DFT results

At the the study of adsorption in BEEF-vdW (on RPBE's structures) level, the (011) surface of LaZn2 in #74 shows a BEEF-vdW ensemble uncertainty in the N adsorption energy of 0.32 eV.